Calculated properties

1. low-density a-InGaZnO4 (ρ = 5.53 g/cm³), Ga atom (neighbours O at 1.80, 1.89 and 1.90 Å; H at 1.58 Å; nearest metal In at 3.05 Å; 1.58 Å from the defect) at an O vacancy holding one H (charge +1; as H on metal; the missing O was bonded to 1 In, 2 Ga and 1 Zn; nearest metals Ga at 1.7 Å, In at 2.5 Å, Ga at 2.6 Å, Zn at 2.7 Å and Ga at 3.4 Å): DFT (r2SCAN) (remark: not checked against measurements; a learned potential made the glass; without the cell's charged background, about 0.2 eV higher per unit of positive charge; with the core hole its sign may differ) initial-state Ga 1s core-level binding energy shift relative to the Ga average in the defect-free film -0.17 eV, initial-state ΔBE(Ga 1s) vs. the same atom without the defect -0.06 eV